{"formula": "an O vacancy with added 2 H near the interface of monoclinic HfO2(001) on amorphous SiO2", "case": "2.0 Å into the amorphous SiO2 from interface 1", "xc": "HSE06", "remark": "one site in one model; not checked against measurements", "binding energy against dissociation into 2 free H atoms (positive = bound), with charge +2 conserved [eV]": 4.77, "binding energy (positive if bound) relative to 2 free H atoms (Fermi level at mid-gap of monoclinic HfO2) [eV]": 4.77}
{"formula": "2H-decorated Si vacancy near the HfO2/Si(001) interface", "case": "in the silicon, 3.1 Å away from interface 1 with HfO2, top (001) face", "xc": "HISS", "remark": "one site in one model; includes a wider rearrangement of the stack; its rebonding leaves an atom further out short of a bond; not checked against measurements", "binding energy of 2 H atoms with respect to free atoms, positive for bound, Fermi level at the middle of the Si band gap [eV]": 5.40}
{"formula": "N vacancy decorated with 2 H atoms in the interfacial region of Si3N4 on Si(001)", "case": "2.1 Å deep in a-Si3N4, measured from interface 1", "xc": "HSE06", "remark": "one site in one model; includes a wider rearrangement of the stack; the defect moves or rebonds away from this site; not checked against measurements", "binding energy against dissociation into 2 free H atoms (positive = bound), with charge -1 conserved [eV]": 7.50}
{"formula": "Si vacancy with added 2 H near the interface of HfO2/SiO2 on Si0.75Ge0.25(001) strained to Si", "case": "3.1 Å into Si0.75Ge0.25 from interface 1 (top (001) face of Si0.75Ge0.25, in contact with SiO2)", "xc": "HSE06", "remark": "one site in one model; the defect moves or rebonds away from this site; not checked against measurements", "binding energy against dissociation into 2 free H atoms (positive = bound), with charge -2 conserved [eV]": 5.21, "binding energy relative to 2 atomic H (positive if bound), Fermi level at the center of the Si0.75Ge0.25 bandgap [eV]": 6.19, "E_bind (positive = bound) referenced to 2 H atoms in vacuum, EF = EC of Si0.75Ge0.25 [eV]": 5.47}
{"formula": "O vacancy with added 2 H near the interface of SiO2 on the polar faces of 4H-SiC", "case": "5.0 Å from interface 1 on the amorphous SiO2 side, Si-face (0001) 4H-SiC/SiO2 interface", "xc": "r2SCAN", "remark": "one site in one model; the passivant doesn't stay bonded at the defect; not checked against measurements", "binding energy against dissociation into 2 free H atoms (positive = bound), with charge +2 conserved [eV]": 5.96, "binding energy against dissociation into 2 free H atoms (positive = bound), with charge +1 conserved [eV]": 4.52}
{"formula": "an O vacancy with added 2 H near the interface of amorphous Al2O3 on monolayer MoS2", "case": "1.5 Å into the amorphous Al2O3 from interface 1", "xc": "r²SCAN+rVV10", "remark": "one site in one model; includes a wider rearrangement of the stack; a lower structure may be missing; the passivant doesn't stay bonded at the defect; an unsure charge correction; not checked against measurements", "binding energy (positive if bound) relative to 2 free H atoms (Fermi level at the VBM of monolayer MoS2) [eV]": 7.31, "binding energy (positive if bound) relative to 2 free H atoms (Fermi level at mid-gap of monolayer MoS2) [eV]": 5.58}
{"formula": "(V_N + 2H) defect near the interface of SiO2 on the polar surfaces of GaN", "case": "Ga-face GaN(0001)/SiO2, interface no. 1, 1.3 Å on the GaN side", "xc": "r2SCAN", "remark": "one site in one model; the defect moves or rebonds away from this site; includes a wider rearrangement of the stack; not checked against measurements", "binding energy against dissociation into 2 free H atoms (positive = bound), with charge 0 conserved [eV]": 4.25, "binding energy against dissociation into 2 free H atoms (positive = bound), with charge -1 conserved [eV]": 4.98}
{"formula": "regular Si-Si bond with added 2 H near the interface of SiO2 on Si0.75Ge0.25(001) strained to Si", "case": "located in Si0.75Ge0.25, interface 1 at a distance of 1.5 Å", "xc": "HISS", "remark": "one site in one model; not checked against measurements", "binding energy against dissociation into 2 free H atoms (positive = bound), with charge +2 conserved [eV]": 4.28}
{"formula": "an O vacancy with added 2 H near the interface of amorphous La2O3 on amorphous SiO2", "case": "0.5 Å into the amorphous La2O3 from interface 1", "xc": "HSE06", "remark": "one site in one model; its depth differs with its charge; not checked against measurements", "binding energy against dissociation into 2 free H atoms (positive = bound), with charge 0 conserved [eV]": 5.06, "energy released on binding 2 free H atoms, for EF = E_CBM of amorphous La2O3 [eV]": 5.06}